Computed values

| Formula | Symmetry | Functional | Result |
|---|---|---|---|
| Heusler Rh2MnSn | - | PBE0 | spin moment of Rh 0.50 μB; spin moment of Mn 4.22 μB |
| α-VIr | Cmmm | DFT-LDA | magnetic moment 0.0 μB per atom |